a free-standing (100) film of 8 cation layers cut from tetragonal (P42/nmc) ZrO2, indexed on a 3.6 × 3.6 × 5.2 Å cell, with 2 H2O taken up on each face per 37 Å² cell
functional: r²SCAN on r²SCAN+rVV10 geometries
remark: not checked against measurements; sensitive to the arrangement of H
absolute difference in E_vac between the top and bottom surfaces: 0.00 eV

a free-standing (101) film of 5 cation layers cut from tetragonal (P42/nmc) Hf0.5Zr0.5O2, indexed on a 3.6 × 3.6 × 5.2 Å cell, Hf and Zr in alternate planes, with 5 H2O taken up on each face per 45 Å² cell
functional: PBEsol on r²SCAN+rVV10 geometries
remark: not checked against measurements; some molecules are loosely bound and turn easily; sensitive to the arrangement of H
absolute difference in E_vac between the top and bottom surfaces: 0.91 eV